Calculated properties

With scattering in proportion to the density of states in r2SCAN, we obtain for DyGa3Ge3 in R3 (temperature: 300, doping: 21) a Seebeck coefficient with 10²¹ electrons per cm³ at 300 K, with scattering in proportion to the density of states of -24 μV/K.